Simulation summary

gaseous Htriaz, name: 1,3-diisopropyltriazene
functional: G0W0@ωB97X-D3(BJ)//ωB97X-D3(BJ)
remark: not checked against measurements
E_B of occupied level 21 (numbered from the HOMO, degenerate levels grouped): 32.1 eV